Calculated properties

Task: estimate the LAK on r2SCAN geometries result for an In atom (neighbours O at 2.07, 2.14, 2.20, 2.24, 2.40 and 2.51 Å; H at 2.13 Å; nearest metal In at 3.21 Å; 2.13 Å from the defect) at interstitial H (charge 0; as H on metal; nearest metals Zn at 1.7 Å, In at 2.1 Å, In at 2.7 Å, In at 3.1 Å and Ga at 3.3 Å) in non-crystalline InGaZnO₄ (remark: a learned potential made the glass; the structure isn't a minimum in HSE06; this form is never the stable one in HSE06).
Answer: s-projected atomic spin population (PAW sphere) -0.006 electrons, p-projected spin density integrated over the atomic PAW sphere 0.003 electrons and d-projected spin population within the atomic PAW sphere 0.010 electrons

Task: estimate the r²SCAN result for an O atom (neighbours Ga at 1.86 Å (which has 3 O), Ga at 1.89 Å (4 O), Zn at 2.02 Å (4 O); 3.23 Å from the defect) at an O vacancy holding one H (charge 0; as H on metal; the missing O was bonded to 2 Ga and 1 Zn; nearest metals Zn at 1.8 Å, Ga at 1.9 Å, Ga at 2.1 Å, Zn at 3.4 Å and Ga at 3.5 Å) in non-crystalline Ga-Zn oxide of metal composition Ga:Zn = 1:1 (remark: a learned potential made the glass; this form is never the stable one in HSE06).
Answer: s-projected atomic spin population (PAW sphere) 0.005 electrons and p-projected spin density integrated over the atomic PAW sphere 0.044 electrons

Q: What does HSE06 on r2SCAN geometries give for a Zn atom (neighbours O at 1.90, 1.96 and 2.00 Å; nearest metal Zn at 2.56 Å; 1.77 Å from the defect) with the most spin in its sphere at an O vacancy (charge +1; the missing O was bonded to 1 In, 1 Ga and 2 Zn; nearest metals Zn at 1.8 Å, Zn at 2.1 Å, In at 2.1 Å, Ga at 2.4 Å and Zn at 3.5 Å) in amorphous In-Ga-Zn oxide (In:Ga:Zn = 1:1:2) (remark: a learned potential made the glass; it may ionize in a larger cell; this form is never the stable one in HSE06)?
A: The s-projected atomic spin population (PAW sphere) is 0.050 electrons, the p-projected spin density integrated over the atomic PAW sphere is 0.051 electrons and the d-projected spin population within the atomic PAW sphere is 0.013 electrons.